r2SCAN meta-GGA run on chondrodite Mg5Si2O8F2 finished: highest LO frequency of the IR-active modes = 1065 cm-1
r2SCAN and r2SCAN+rVV10 run on Hf3TiS8 (R-3m) finished: highest LO frequency of the IR-active modes = 345 cm-1
r2SCAN meta-GGA run on CaLaAl3O7 (No. 4) finished: highest LO frequency of the IR-active modes = 922 cm-1
r2SCAN meta-GGA run on Sr2GaAlS5 (No. 36) finished: highest LO frequency of the IR-active modes = 449 cm-1
r2SCAN meta-GGA run on Na2SnF6 (No. 136) finished: highest LO frequency of the IR-active modes = 605 cm-1
r2SCAN meta-GGA run on Ca3BN3 (No. 123) finished: highest LO frequency of the IR-active modes = 1775 cm-1
r2SCAN and r2SCAN+rVV10 run on PtTe2F (No. 12) finished: highest LO frequency of the IR-active modes = 420 cm-1
r2SCAN meta-GGA run on FeAs4 (No. 20) finished: highest LO frequency of the IR-active modes = 342 cm-1
r2SCAN meta-GGA run on ZnBeSe2 (No. 31) finished: highest LO frequency of the IR-active modes = 538 cm-1
r2SCAN meta-GGA run on Cu2HgSiSe2S2 (No. 5) finished: highest LO frequency of the IR-active modes = 501 cm-1
r2SCAN+U and HSE06 run on Sr2BiFeO6 (No. 14) finished: highest LO frequency of the IR-active modes = 648 cm-1
r2SCAN and r2SCAN+rVV10 run on zinc-blende GaSb finished: highest LO frequency of the IR-active modes = 235 cm-1 [measured: zone-centre LO phonon 232.6 cm⁻¹ (cubic, 298 K, Raman scattering)]
r2SCAN and HSE06 run on MgRuF6 (No. 163) finished: highest LO frequency of the IR-active modes = 698 cm-1
r2SCAN meta-GGA run on Ge3N4 (No. 220) finished: highest LO frequency of the IR-active modes = 884 cm-1
r2SCAN and r2SCAN+rVV10 run on CaCd2Sb2 (No. 164) finished: highest LO frequency of the IR-active modes = 194 cm-1
r2SCAN+U and HSE06 run on Ba2CoGe2O7 (No. 113) finished: highest LO frequency of the IR-active modes = 848 cm-1